{"compound": "SrHfP2", "space_group": "R-3m", "system": "at 1.5 GPa", "method": "PBEsol", "a-axis lattice constant [Å]": 3.827, "unit cell dimension c [Å]": 20.32, "D_calc [g/cm3]": 6.340, "⟨d_NN⟩ [Å]": 2.711, "d_min(Hf–first shell) [Å]": 2.631, "maximum distance from Hf to its first-shell neighbors [Å]": 2.631}
{"compound": "ordered Hf0.75Zr0.25O2", "space_group": "#38", "method": "PBEsol", "a-axis lattice constant [Å]": 3.572, "cell parameter along the b axis [Å]": 7.143, "unit cell dimension c [Å]": 10.29, "D_calc [g/cm3]": 9.542, "⟨d_NN⟩ [Å]": 2.073, "d_min(Zr–first shell) [Å]": 2.073}
{"compound": "NaLiNb2O6", "space_group": "R3", "system": "-1.6% biaxial strain in the (0001) plane", "method": "PBE", "a-axis lattice constant [Å]": 5.237, "unit cell dimension c [Å]": 15.24, "D_calc [g/cm3]": 4.290, "⟨d_NN⟩ [Å]": 1.957, "d_min(Li–first shell) [Å]": 2.161, "maximum distance from Li to its first-shell neighbors [Å]": 2.367}
{"compound": "ordered Si0.5Ge0.5", "space_group": "#156", "method": "PBEsol", "a-axis lattice constant [Å]": 3.931, "unit cell dimension c [Å]": 9.621, "D_calc [g/cm3]": 3.897, "⟨d_NN⟩ [Å]": 2.390, "d_min(Ge–first shell) [Å]": 2.406, "maximum distance from Ge to its first-shell neighbors [Å]": 2.456}